First-principles data

bare Co(0001) surface versus a methylated amorphous SiO2 surface used to model SiOCH, with 2.8 Si-CH3 and 1.4 OH per nm², initial uptake of bis(ethylcyclopentadienyl)ruthenium after the inhibitor ethanol (100 Pa; a full layer wherever it stays), precursor at 10 Pa; transition-state theory on rev-vdW-DF2//r²SCAN+rVV10 (no better than guessing on published processes) (remark: this method missed its lab check on sticking probabilities; first steps on ideal surfaces, not a film's selectivity; one patch of a glass that a learned potential made; the limits are for a further step that takes 1 s or no time; the slab may have a lower form; this approach missed its lab check on selectivity; uptake on Co(0001) is rough; uptake on SiOCH is rough); lower limit of log10 of the uptake rate on Co(0001) over that on SiOCH (150 °C): -12.1; upper limit of log10 of the uptake rate on Co(0001) over that on SiOCH (150 °C): -9.2